Simulation summary

Compound & Functional & Remark & Result \\
\hline
α-W(100)/CuS(0001), fit 2 & r2SCAN+rVV10 & - & interfacial work of separation 4.44 J m-2; shortest interatomic distance across the interface 2.26 angstrom; contact potential difference Φ(film) − Φ(substrate) 0.640 eV \\
ScTaO$_4$(110) contacted by PdCoO$_2$(0001) & r2SCAN+rVV10 with HSE06 band edges & this method failed a lab check: a barrier's change between two metals on one substrate & electron barrier height 2.04 eV; hole barrier height 3.75 eV \\